CoNi3Al2 in P2/m by vdW-DF => calculated energy gap 0.0 eV
Rh2O3(II)-type In2O3, +0.75% uniaxial strain along [010] by PBEsol => calculated energy gap 0.9 eV; vs experiment: unstrained In2O3 (Ia-3): band gap 2.6 eV
CdGa4P4Se in R3m, on the lattice of CdGa4As4Se by HSE06 => calculated energy gap 1.5 eV
CsI in P63/mmc by LDA => calculated energy gap 3.6 eV; vs experiment: CsI (CsCl type, Pm-3m): band gap 6.1 eV